DFT results

According to ωB97M-V//ωB97X-D3(BJ), gaseous BCl(OMe) (name: chloro(methoxo)boron) has a boron 2s content of the orbital vacated by vertical electron removal of 33 %, a boron 2p content of the orbital vacated by vertical electron removal of 32 %, a chlorine 3p content of the orbital vacated by vertical electron removal of 16 %, an oxygen 2p content of the orbital vacated by vertical electron removal of 9 %, a proportion of the orbital vacated on vertical ionisation lying outside the occupied shells of the free atoms of 10 % and an RMS radius of the orbital vacated by vertical ionization of 1.5 Å.
At the PBEsol on HSE06 geometries level, a vacancy of In next to interstitial H in bixbyite In2O3 [Ia-3] (charge -1, spin 1/2, on the In site with 6 O at a mean 2.19 Å, about C1 symmetry, nucleus: O with 3 In at 2.18 to 2.29 Å, with the most spin) (remark: this charge is never the stable one) shows an isotropic ¹⁷O hyperfine constant A_iso of -24.2 MHz, an electron–nuclear dipolar coupling constant T for ¹⁷O (A∥ = A_iso + 2T) of -89.9 MHz, a quadrupolar coupling constant χ of oxygen-17 of -7.08 MHz and a site spin magnetisation (Voronoi-cell integration) of 0.624 electrons.
According to DLPNO-CCSD(T)/CBS//B3LYP-D4 plus ωB97M-V/SMD solvation with no outer waters, the ligand substitution [Cd(NO3)(H2O)5]⁺ + NO3⁻ → [Cd(NO3)2(H2O)4] + H2O in aqueous solution (ligand, in any protonation state: nitrate) (remark: the same calculation in ωB97M-V/SMD missed its lab check; the method's mean absolute error on like measurements is 9.5 log units) has a log K for binding at 25 °C of 1.3.
At the PBEsol + Landauer transport level, C substituting for Si at the Σ3 (112)[1-10] symmetric tilt grain boundary in fluorite CoSi2 (0.96 solute atoms per nm²) (remark: the same calculation in r2SCAN missed its lab check on pure metals' clean boundaries; may not be converged) shows an increase in resistance-area product over the clean boundary of 0.17 fΩ m², a RA product of 1.77 fΩ m², an average electron reflection coefficient of 59.1 % and a Landauer G/A of 0.3340 ×10¹⁵ S/m².